DFT results

| compound | space group | functional | free-carrier plasma frequency [eV] | rms Fermi velocity ⟨v_F²⟩^(1/2) [×10⁵ m/s] | ρ0 × λ [×10⁻¹⁶ Ω m²] | lowest free-carrier plasma energy [eV] | maximum plasma frequency [eV] | resistivity × MFP along the best axis [×10⁻¹⁶ Ω m²] |
|---|---|---|---|---|---|---|---|---|
| Pd3InSb2 | Cmcm | r²SCAN | 4.87 | 7.13 | 16.1 | 4.57 | 5.18 | 12.6 |
| Hf-Pd compound Hf3Pd | Cmcm | r²SCAN | 2.39 | 2.26 | 21.3 | 1.95 | 2.90 | 14.4 |
| Y-Mg-Pd-In compound YMgPd4In2 | R-3m | r²SCAN | 5.34 | 7.93 | 14.3 | 4.33 | 5.78 | 12.4 |
| strontium palladium silicide (SrPd4Si) | Pmma | r²SCAN | 3.54 | 5.14 | 21.7 | 2.46 | 4.22 | 17.2 |
| Y-Au-Al compound Y3AuAl3 | C2/m | r²SCAN | 2.54 | 3.04 | 25.3 | 1.85 | 3.17 | 17.6 |
| Ca3CuGa3Si2 | P-62m | r²SCAN | 3.23 | 6.60 | 32.0 | 3.13 | 3.43 | 26.1 |
| ZrNi | Pnma | r²SCAN | 3.24 | 3.47 | 17.7 | 2.71 | 3.70 | 14.1 |
| Nb2PdSe2S4 | C2/m | r2SCAN+rVV10 | 2.14 | 4.75 | 54.0 | 0.45 | 3.51 | 20.8 |
| Ni-Pd-Ag compound NiPd8Ag2 | C2/m | r²SCAN | 4.31 | 3.61 | 13.1 | 4.09 | 4.44 | 12.0 |
| HfMn4Al8 | I4/mmm | r²SCAN | 3.42 | 3.80 | 18.8 | 3.03 | 3.60 | 17.5 |
| scandium iridium telluride (Sc4IrTe) | Pnma | r²SCAN | 1.68 | 1.77 | 34.5 | 1.06 | 2.44 | 17.6 |
| Sc-Pd-Cu compound Sc3Pd4Cu | R-3m | r²SCAN | 5.22 | 5.37 | 10.5 | 5.12 | 5.41 | 9.88 |